DFT results

1. WCr3 (space group C2/m, no. 12): r2SCAN computed energy band gap 0.00 eV
2. double perovskite MnCoY2O6 (010) surface, t_film = 11.1 Å: HSE06 computed energy band gap 1.74 eV
3. InNb8 (space group I4/mmm, no. 139): HSE06 computed energy band gap 0.00 eV
4. Pd2AgSb, (110) film, about 9 Å thick (on the ordered crystal's own axes), with Au for the outermost Ag: r2SCAN computed energy band gap 0.00 eV
5. MgLa2NbO6 (space group R-3): HSE06 computed energy band gap 0.00 eV
6. CsCl-type neptunium arsenide (110) surface (space group Pm-3m, no. 221), t_film = 12.1 Å: PBEsol computed energy band gap 0.00 eV
7. VMo2Mn3 (space group P4/mmm): PBEsol computed energy band gap 0.00 eV
8. Zn4Ag3Rh (110) surface (space group P4/mmm, no. 123), t_film = 6.5 Å: HSE06 computed energy band gap 0.00 eV
9. Bi6AuPd (space group R-3, no. 148): HSE06 computed energy band gap 0.00 eV
10. Bi4SnSc5 (100) surface (space group I4/m, no. 87), t_film = 9.4 Å: r2SCAN computed energy band gap 0.00 eV
11. WYN3 (010) surface (space group Ama2, no. 40), t_film = 14.5 Å: HSE06 computed energy band gap 2.64 eV
12. Mo4W2Nb (100) surface (space group Fmmm, no. 69), t_film = 4.7 Å: PBEsol computed energy band gap 0.00 eV
13. TaYN2 (010) surface (space group Pnma, no. 62), t_film = 6.4 Å: PBEsol computed energy band gap 0.00 eV
14. Co3Fe2 (space group R-3m, no. 166): PBEsol+DMFT computed energy band gap 0.00 eV
15. Ni7Pd5, (100)-oriented film, ~12 Å thick ({10-12} of the parent hexagonal lattice): HSE06 computed energy band gap 0.00 eV
16. GaPd6Ca2 (001) surface (space group C2/m, no. 12), t_film = 5.9 Å: HSE06 computed energy band gap 0.00 eV
17. gadolinium monosilicide (010) surface (space group Pnma, no. 62), t_film = 5.8 Å: PBEsol+SOC computed energy band gap 0.00 eV
18. CuIr, (100)-oriented film, around 11 Å thick, {111} surface in the parent cubic setting: HISS computed energy band gap 0.00 eV
19. ordered Ga2AlP0.5Sb0.5Bi2 (space group P1, no. 1): r2SCAN computed energy band gap 0.00 eV
20. Cu4AgCo (110) surface (space group P4mm, no. 99), t_film = 3.7 Å: HISS computed energy band gap 0.00 eV
21. Hf2TeSH2Br2 (space group Pm): LDA computed energy band gap 1.44 eV
22. Ti6CN2O3 (100) surface (space group C2/m, no. 12), t_film = 19.1 Å: HSE06 computed energy band gap 0.00 eV
23. MoTi2Ge2Si4, (001)-oriented film, thickness ≈ 13 Å, indices referred to the ordered cell: HSE06 computed energy band gap 0.00 eV
24. AlCu4, (110)-oriented film, ~12 Å thick ({210} of the parent cubic lattice), outermost Cu replaced by Pt: r2SCAN computed energy band gap 0.00 eV